{"compound": "rhombohedral Nd2N (10-17)", "space_group": "R-3m", "method": "r2SCAN+rVV10", "surface energy γ [J/m2]": 1.06}